Calculated properties

| crystal | symmetry | functional | remark | ΔEf [eV atom⁻¹] |
|---|---|---|---|---|
| Al7P3As3Sb | R3m | PET-MAD-S 1.6 (machine-learned potential) | - | -0.58 |
| AuCu3Zn4 | P4/mmm | PET-OMat-S (machine-learned potential) | - | -0.12 |
| scheelite-type zirconium orthogermanate | - | DFT-LDA | doubtful: it includes the strain energy of another functional's geometry | -3.05 |
| SrLaAgS3 | C2/m | MS-B86bl | - | -1.63 |
| Ta2W2Cu | I4/mmm | MS-B86bl | - | 0.06 |
| CdHe2TiF6 | Fm-3m | DFT-LDA | - | -2.50 |
| CrB3 | R-3m | PET-OMat-S (machine-learned potential) | - | -0.26 |
| LiCuHgPbTe4 | I-4 | DFT (PBEsol) | - | -0.22 |
| Ti6PtAg | Pm-3 | optB88-vdW | - | -0.33 |
| Ti5Pd3 | P4/mmm | DFT (PBEsol) | - | -0.47 |
| InAsS | P2_1/m | DFT (PBEsol) | - | -0.34 |
| MnSTe | F-43m | vdW-DF-C09 | doubtful: it includes the strain energy of another functional's geometry | -0.65 |